| crystal | space group | case | functional | result |
|---|---|---|---|---|
| β-BaCu2S2 | - | uniaxially strained by +1.5% along [110], zero transverse strain | r²SCAN | average distance from each atom to its closest neighbor 2.573 Å; shortest center-to-vertex distance in the Ba coordination polyhedron 3.273 Å; maximum first-shell bond length around barium 3.308 Å |
| RuIn3 | P4_2/mnm, no. 136 | uniaxially strained by -2.4% along [100], zero transverse strain | HSE06 | average distance from each atom to its closest neighbor 2.636 Å; shortest center-to-vertex distance in the In coordination polyhedron 2.604 Å; maximum first-shell bond length around indium 2.784 Å |
| V2RuIrRh8 | C2/m, no. 12 | under +2.4% shear between [100] and [010] | r²SCAN | average distance from each atom to its closest neighbor 2.635 Å; shortest center-to-vertex distance in the V coordination polyhedron 2.633 Å; maximum first-shell bond length around vanadium 2.711 Å |
| Pb2TeSe | P4/mmm, no. 123 | with the lattice vectors of Ba2TeSe | r²SCAN | average distance from each atom to its closest neighbor 3.569 Å; avg. NN distance at the Pb site (8 neighbors) 3.569 Å |
| CeCoNiSb2 | P4/nmm, no. 129 | with the lattice vectors of CeCoNiAs2 | PBEsol | average distance from each atom to its closest neighbor 2.469 Å; d_avg (Sb site to first-shell neighbours) 2.357 Å |
| tetragonal SnO | - | under +3.6% shear between [001] and [110] | r2SCAN+D3(BJ) | average distance from each atom to its closest neighbor 2.215 Å; shortest center-to-vertex distance in the O coordination polyhedron 2.215 Å; maximum first-shell bond length around oxygen 2.218 Å |
| Cd2SiGeP3Sb | P1, no. 1 | with the lattice vectors of Cd2SiGeP3As | HSE06 | average distance from each atom to its closest neighbor 2.340 Å; avg. NN distance at the Sb site (4 neighbors) 2.622 Å |
| Al2B2N3As | R3m, no. 160 | with the lattice vectors of Ga2B2N3As | r²SCAN | average distance from each atom to its closest neighbor 1.735 Å; d_avg (Al site to first-shell neighbours) 1.912 Å |
| Ni4Cu3 | I4/mmm, no. 139 | (001) biaxial strain, ε∥ = +1.5%, ε⊥ = 0 | r²SCAN | average distance from each atom to its closest neighbor 2.472 Å; shortest center-to-vertex distance in the Cu coordination polyhedron 2.519 Å; maximum first-shell bond length around copper 2.559 Å |
| Cd2ZnWO6 | P2_1/c, no. 14 | under +1.5% shear between [001] and [010] | HSE06 | average distance from each atom to its closest neighbor 2.003 Å; shortest center-to-vertex distance in the Cd coordination polyhedron 2.242 Å; maximum first-shell bond length around cadmium 2.804 Å |
| HfNb3C2P2 | P3m1 | on the lattice of TiNb3C2P2 | r²SCAN | average distance from each atom to its closest neighbor 2.298 Å; avg. NN distance at the Hf site (3 neighbors) 2.242 Å |
| CaAu5Si2 | Immm, no. 71 | uniaxially strained by +1% along [010], zero transverse strain | r²SCAN | average distance from each atom to its closest neighbor 2.518 Å; shortest center-to-vertex distance in the Ca coordination polyhedron 3.316 Å; maximum first-shell bond length around calcium 3.851 Å |
| Zn4TeSSe2 | Cm, no. 8 | uniaxially strained by +2.4% along [010], zero transverse strain | r²SCAN | average distance from each atom to its closest neighbor 2.433 Å; shortest center-to-vertex distance in the Se coordination polyhedron 2.434 Å; maximum first-shell bond length around selenium 2.531 Å |
| In2GaAlAs4 | P3m1, no. 156 | with the lattice vectors of In2GaAlP4 | PBEsol | average distance from each atom to its closest neighbor 2.429 Å; avg. NN distance at the As site (4 neighbors) 2.457 Å |
| Y5PAs4 | Immm, no. 71 | with the lattice vectors of La5PAs4 | r²SCAN | average distance from each atom to its closest neighbor 3.069 Å; avg. NN distance at the Y site (6 neighbors) 3.086 Å |
| CuGeF6 | R-3, no. 148 | with the lattice vectors of CuSiF6 | r²SCAN | average distance from each atom to its closest neighbor 1.825 Å; avg. NN distance at the Ge site (6 neighbors) 1.802 Å |
| Mo2B | P-31m, no. 162 | with the lattice vectors of Mo2C | r²SCAN | average distance from each atom to its closest neighbor 2.120 Å; avg. NN distance at the B site (6 neighbors) 2.120 Å |
| Ba2CuInO3S | P4/nmm, no. 129 | under +3% shear between [110] and [001] | r²SCAN | average distance from each atom to its closest neighbor 2.323 Å; shortest center-to-vertex distance in the O coordination polyhedron 2.106 Å; maximum first-shell bond length around oxygen 2.125 Å |
| Ni3AgIn4 | Im-3m, no. 229 | under +2.25% shear between [001] and [110] | r²SCAN | average distance from each atom to its closest neighbor 2.738 Å; shortest center-to-vertex distance in the Ag coordination polyhedron 2.738 Å; maximum first-shell bond length around silver 2.796 Å |
| CsLiFeS2 | Cmme, no. 67 | collinear up-up-down state | PBEsol | average distance from each atom to its closest neighbor 2.585 Å |
| NaHg2InS4 | Cm, no. 8 | with the lattice vectors of AgHg2InS4 | r²SCAN | average distance from each atom to its closest neighbor 2.482 Å; avg. NN distance at the Na site (4 neighbors) 2.606 Å |
| MgZn3SeTe3 | R3m, no. 160 | with the lattice vectors of MgCd3SeTe3 | PBEsol | average distance from each atom to its closest neighbor 2.704 Å; avg. NN distance at the Zn site (4 neighbors) 2.743 Å |
| Mg2CdZnTe4 | Cm, no. 8 | uniaxially strained by -1.5% along [001], zero transverse strain | HSE06 | average distance from each atom to its closest neighbor 2.723 Å; shortest center-to-vertex distance in the Te coordination polyhedron 2.667 Å; maximum first-shell bond length around tellurium 2.829 Å |
| Hg2Ge2As3P | C2, no. 5 | with the lattice vectors of Cd2Ge2As3P | r²SCAN | average distance from each atom to its closest neighbor 2.436 Å; avg. NN distance at the Hg site (4 neighbors) 2.624 Å |